| Crystal | Space group | Theory | Result |
|---|---|---|---|
| Ni4Zn | I4/m, no. 87 | r²SCAN | mean atomic volume 10.9 Å3/atom |
| FeGe2LaO7 | P21/c, no. 14 | r2SCAN+U | ρ 5.26 g/cm³; energy relative to the most stable decomposition products 3 meV/atom |